DFT results

| compound | space group | system | method | strain energy [meV/atom] | mean biaxial stress (tension positive) [GPa] |
|---|---|---|---|---|---|
| spinel CdIn₂O₄ | - | +2.4% biaxial strain parallel to (111), zero out-of-plane strain | r²SCAN+rVV10 | 16.22 | 7.457 |
| Hg1 Pb2 S5 Sn2 | Cm | +0.75% (010) biaxial strain | MACE-MPA-0 (machine-learned potential) | 0.671 | 0.535 |